AuCd5Ga4 (space group R-3m) by SG4 => density of states within about 0.2 eV of the Fermi level 0.325 states/eV per atom
ordered Zr₀.₅Ti₂.₅S₄ (space group Cmmm), +3% [001] uniaxial strain by DFT (r2SCAN) => lattice constant a 6.900 Å, lattice constant b 9.730 Å, lattice constant c 7.247 Å, density 4.007 g/cm³, mean distance to the nearest neighbour 2.463 Å, shortest distance from Ti to its first shell of neighbours 2.433 Å
BaSn (space group P6₃/mmc), at the lattice parameters of BaBi by SCAN (remark: doubtful) => density of states within about 0.2 eV of the Fermi level 1.526 states/eV per atom
Cd₅MgSe₄Te₂ (space group P3m1), +1.6% [112̄0] uniaxial strain by DFT (PBEsol) => volume 29.9 Å³ per atom
Ir₅Co₂SiGe₃ (space group P3m1) by DFT (PBEsol) => density 14.12 g/cm³, mean distance to the nearest neighbour 2.434 Å, lattice constant a 4.056 Å, lattice constant c 10.93 Å, mean distance from the Ir site to its first shell of neighbours 2.715 Å
P₄SO₆ (space group P2₁/c), at a pressure of 1 GPa by RS-DDH => calculated smallest direct gap 5.676 eV
CoPd₂PtGe₈ (space group C2) by hybrid DFT (HSE06) (remark: doubtful: it includes the strain energy of another functional's geometry) => formation energy -0.19 eV per atom
HfTaAl (space group P6₃/mmc) by DFT (PBEsol) => volume 17.9 Å³ per atom
YSc₄GaN₆ (space group P3m1) by hybrid DFT (HSE06) => volume 11.5 Å³ per atom
CdSnCl₆ (space group R3̄) by DFT (PBEsol) => elastic constant C33 54.52 GPa, elastic constant C44 17.84 GPa, median energy of the optical transitions 7.298 eV, Poisson's ratio (Hill average) 0.262, longitudinal speed of sound in a polycrystal 3.458 km/s, transverse speed of sound in a polycrystal 1.963 km/s
BaWO4 (space group I41/amd) by DFT (r2SCAN) => elastic constant C33 135.9 GPa, elastic constant C44 14.82 GPa, Poisson's ratio (Hill average) 0.393, longitudinal speed of sound in a polycrystal 3.704 km/s, transverse speed of sound in a polycrystal 1.554 km/s, elastic Debye temperature 195.0 K
ordered Ge₀.₅Si₀.₅O₂ (space group Fdd2), +3% [001] uniaxial strain by MS0 => calculated band gap 4.94 eV